First-principles data

compound; space group; case; functional; remark; result
rhombohedral ordered Hf0.2Zr0.4Ti0.4O2; R3m; at 5 GPa; DFT-r2SCAN; -; volume 10 Å³ per atom
Co2PtPd; Pmmm; -; PBEsol+DMFT; -; "largest lasting moment of a d shell in the paramagnet 1.554 μB; largest instantaneous moment of a d shell 1.883 μB; mass enhancement of the quasiparticles 4.251"
monoclinic C14H8Se2; P21/c; +2% biaxial strain in the (100) plane, other dimensions held; rVV10; -; mean electron mass 2.15 electron masses
tetragonal Ga1 Mo1 Rh6; P4/mmm; -; DFT-PBEsol; -; "elastic constant C33 424.9 GPa; elastic constant C44 194.1 GPa; Poisson's ratio (Hill average) 0.280; longitudinal speed of sound in a polycrystal 6.238 km/s; transverse speed of sound in a polycrystal 3.451 km/s; elastic Debye temperature 478.5 K"
SrMg3SnN4; Cm; -; LAK; -; mean electron mass 0.23 electron masses
monoclinic Co1 Fe10 Pd1; C2/m; -2% uniaxial strain along [010]; r²SCAN+rVV10; -; "density of states within about 0.4 eV of the Fermi level 0.531 states/eV per atom; spin polarisation near the Fermi level -51.39 %; largest spin moment on one atom 3.015 μB"
orthorhombic Cd4 Mg1 Se4 Te2 Zn1; Pmm2; at 3 GPa; DFT-HSE06; -; "lattice constant a 4.286 Å; lattice constant b 4.306 Å; lattice constant c 18.21 Å; density 5.488 g/cm³; mean distance to the nearest neighbour 2.590 Å; mean distance from the Zn site to its 4 nearest neighbours 2.547 Å"
monoclinic C5 Ca4 Fe1 Ni2; C2/m; +3% biaxial strain in the (001) plane, other dimensions held; DFT-PBEsol; not the ground state; "mean distance to the nearest neighbour 1.909 Å; shortest distance from Ca to its first shell of neighbours 2.583 Å; longest distance from Ca to its first shell of neighbours 3.251 Å"
monoclinic La2 Li3 O6 Y1; C2/m; -; BLYP; -; hole mass (harmonic mean over directions) 2.215 m_e
tetragonal Fe1 Hf2 In1; P4/mmm; -; RPA@PBEsol; doubtful: it includes the strain energy of another functional's geometry; energy of formation -0.2 eV per atom
rhombohedral Al1 B4 N1 P4; R3m; -; HISS; -; volume 12 Å³ per atom
tetragonal La1 O4 Sc1 Sr1; I4mm; -; DFT-HSE06; doubtful; hole mass (harmonic mean over directions) 1.846 m_e
Sc4ZrS; C2/c; -; DFT-r2SCAN; -; density of states within about 0.4 eV of the Fermi level 0.959 states/eV per atom
monoclinic Fe1 Si1; P21/c; -; vdW-DF2; doubtful: the cell may not be fully relaxed; volume 12 Å³ per atom
Sr4As2ClBr; P1; -; DFT-r2SCAN; -; volume 32 Å³ per atom
trigonal Cl6 Na1 Ti2; P-31m; -; DFT-PBEsol; doubtful: it relaxed to a cell whose proportions differ from the given one's by over 8%; lowest optical phonon at the zone centre (negative if imaginary) 79.99 cm⁻¹